formula  symmetry  system  functional  remark  result
CoSe2  -  (001) film, about 10 Å thick, with Te for the outermost Se  GGA-PBEsol  -  mean nearest-neighbour (NN) spacing 2.319 Å; thickness between the outermost atoms 7.724 Å; substituent–host nearest-neighbor distance in the film 2.530 Å
TbNiBC  No. 129  Co-for-Ni substitution ($\mathrm{Co_{Ni}}$), 1/8 substitution  GGA-PBEsol  -  density of states within about 0.4 eV of the Fermi energy 1.581 states/eV per atom; spin polarization ratio near the Fermi energy -84.31 %; total spin moment per cell 49.32 μ_B; highest spin moment of any atom 5.993 μ_B
GeSiC  Cm  (010) surface, 9.9 Å film  GGA-PBEsol  -  density of states within about 0.2 eV of the Fermi energy 0.231 states/eV per atom
Ta2Nb2Ru  I4/mmm  Sc substituting for Ta, 1 in 10  MACE-MPA-0 (machine-learned potential)  -  energy of substitution 0.1 eV
Hf$_2$Ru$_6$C (hafnium ruthenium carbide)  No. 225  -  HSE  -  density of states within about 0.4 eV of the Fermi energy 0.568 states/eV per atom
Ga$_5$NAs$_4$  No. 44  -  PET-OMAD-S (machine-learned potential)  -  formation energy from the elements -0.2 eV atom⁻¹
Ga$_2$Al$_2$Te$_3$Se$_3$  No. 1  -  PET-OMat-S (machine-learned potential)  -  transverse acoustic velocity v$_T$ in polycrystalline form 2.025 km/s; θ$_D$ from elastic constants 216.3 K
MgZn2O3  C2221  Cu substituting for Mg, 1 in 8  HSE  doubtful: it includes the strain energy of another functional's geometry  energy of substitution 4.7 eV
KInO$_2$ (potassium indium oxide)  No. 194  (11$\bar{2}$0) facet, 8.3 Å thick layer  HSE  -  specific surface energy 0.8 J/m²
LaAuS$_2$ (lanthanum gold sulfide)  No. 12  -  HSE03  -  conduction-band effective mass 0.44 m_e
Nb$_6$SnS$_8$ (niobium tin sulfide)  No. 147  -  GGA-PBEsol  -  a-axis length 9.470 Å; lattice parameter c 3.357 Å
Rh$_2$Si (rhodium silicide)  No. 62  -  DFT-LDA  -  density of states within about 0.4 eV of the Fermi energy 0.675 states/eV per atom
intermetallic V$_3$Al  No. 65  (010) facet, 8.5 Å thick layer  HSE  -  workfunction 4.7 eV
Ga$_2$Al$_6$N$_7$P  No. 156  Mg-for-Al substitution ($\mathrm{Mg_{Al}}$) (site 6 of 6), 1/18 substitution  GGA-PBEsol  -  energy of substitution 0.1 eV
Ti$_9$Ge$_2$Te$_{16}$  No. 160  dopants far apart  OFR2  -  density of states within about 0.4 eV of the Fermi energy 0.523 states/eV per atom
intermetallic Sc$_3$Cu$_2$  No. 123  (101) facet, 12.6 Å thick layer  HSE  -  calculated band gap 0.0 eV
Rh2PtSn  P4/mmm  neutral Pt-on-Rh antisite, 32-atom cell  GGA-PBEsol  -  density of states within about 0.4 eV of the Fermi energy 0.814 states/eV per atom
YBiO$_4$ (yttrium bismuth oxide)  No. 15  (010) facet, 5.5 Å thick layer  vdW-DF-C09  -  ionization energy 6.8 eV
RhPdAs (rhodium palladium arsenide)  No. 189  -  mBEEF  -  density of states within about 0.2 eV of the Fermi energy 0.253 states/eV per atom
Fr$_4$ZnP$_2$ (francium zinc phosphide)  No. 166  neutral antisite P on the Zn sublattice ($\mathrm{P_{Zn}}$), pure-element reservoirs, 28-atom supercell  HSE  doubtful: it includes the strain energy of another functional's geometry  formation energy 1.6 eV
HfVSe3Te  Pm  -  HSE06+D3(BJ)  -  highest spin moment of any atom 1.785 μ_B
BiSbSeTe$_2$  -  Br-for-Te substitution ($\mathrm{Br_{Te}}$) (next to 3 Bi) in a sheet, 12.5% Br doping  DFT-LDA  doubtful  workfunction 4.1 eV
AlB$_6$N$_7$  No. 5  neutral H interstitial ($\mathrm{H_{i}}$), pure-element reservoirs, 56-atom supercell  PET-OMat-S+D3(BJ) (machine-learned potential)  doubtful: the cell isn't fully relaxed  formation energy 2.0 eV
W$_6$As$_{11}$Br  No. 8  -  r2SCAN+rVV10  -  density of states within about 0.4 eV of the Fermi energy 0.450 states/eV per atom
intermetallic BaPtBi  No. 187  Cs-for-Ba substitution ($\mathrm{Cs_{Ba}}$), 1/8 substitution  GGA-PBEsol  -  density of states within about 0.4 eV of the Fermi energy 0.591 states/eV per atom
CuCdHgAlSe$_4$  No. 82  -  r²SCAN  -  atomic volume 25 Å^3/atom
Zn$_2$Si$_2$P$_3$As  No. 5  Ge-for-As substitution ($\mathrm{Ge_{As}}$), 1/4 substitution  PBEsol+U  -  calculated maximum gap around the Fermi energy 0.863 eV; calculated occupied-unoccupied gap 0.000 eV
CaTiIr$_2$Ge (calcium titanium iridium germanide)  No. 119  (100) facet, 4.0 Å thick layer  r2SCAN+D3(BJ)+SOC  -  density of states within about 0.2 eV of the Fermi energy 0.829 states/eV per atom
Ti15RhAl8C8  P3m1  -  r²SCAN  -  a-axis length 6.076 Å; lattice parameter c 13.69 Å
Ga$_4$Al$_3$Sb$_7$ (gallium aluminum antimonide)  No. 146  neutral antisite Al on the Sb sublattice ($\mathrm{Al_{Sb}}$) (next to 1 Al and 3 Ga), 28 atoms per supercell  BLYP  -  calculated maximum gap around the Fermi energy 0.394 eV; calculated occupied-unoccupied gap 0.000 eV
K2NaCoN6O12  Fm-3  neutral O vacancy, 44-atom cell  HSE  -  calculated maximum gap around the Fermi energy 2.723 eV; calculated occupied-unoccupied gap 2.723 eV
orthorhombic SrPtCuAl5  #44  (010) face, 10.9-Å-thick slab  BEEF-vdW  -  density of states within about 0.2 eV of the Fermi energy 0.388 states/eV per atom